vapor-phase exchange reaction [Co(acac)2] + SiH2I2 → [Co(acac)I] + SiH2IOC(CH3)(CHC(CH3)(O)), acac: acetylacetonate by ωB97X-D3(BJ) -> length of the newly formed Co–I bond in the first product 2.45 Å, Mayer bond index for the Co-I bond formed in the first product 1.10, charge on Co in the first product from Hirshfeld population analysis 0.38 e, interatomic distance R(Si-O) of the newly created bond in the second product 1.72 Å, MBO(Si–O) for the new bond in the second product 1.44, charge on the silicon centre in the second product by Hirshfeld partitioning 0.33 e